{"compound": "HfZrSi2As2", "space_group": "P4mm", "method": "DFT-r2SCAN", "Drude plasma energy (mean over directions) [eV]": 5.043, "Drude plasma energy (in the basal plane) [eV]": 5.931, "Drude plasma energy (along c) [eV]": 2.439, "resistivity times mean free path, ρλ (mean over directions) [10⁻¹⁶ Ω m²]": 15.48, "resistivity times mean free path, ρλ (in the basal plane) [10⁻¹⁶ Ω m²]": 11.40, "resistivity times mean free path, ρλ (along c) [10⁻¹⁶ Ω m²]": 54.62}
{"compound": "tetragonal MgScHf", "space_group": "I4mm", "method": "DFT-r2SCAN", "energy of formation [eV/atom]": -0.01}